r2SCAN+rVV10 run on clean Ru(0001), tetrakis(tert-butoxo)hafnium adsorbed, surface cell area 1.57 nm² finished: minimum Hf(molecule)–Ru(surface) distance = 2.95 Å, minimum O(molecule)–Ru(surface) distance = 2.15 Å, max. Δd/d_0 of the molecule's Hf-O bonds on adsorption = 13 %, net Bader charge of the adsorbed molecule = -0.07 e